{"compound": "monoclinic As2Te3", "system": "Si substituting for As (SiAs), Wyckoff position 4i, 6-fold coordinated by Te, average bond length 2.87 Å", "method": "DD-RSH-CAM", "d_min(Si–Te), q = +1 [Å]": 2.64, "off-centre displacement of the Si atom at charge +1 [Å]": 0.08, "d_min(Si–Te), q = 0 [Å]": 2.68, "off-centre displacement of the Si atom at charge 0 [Å]": 0.06, "d_min(Si–Te), q = -1 [Å]": 2.72, "off-centre displacement of the Si atom at charge -1 [Å]": 0.11}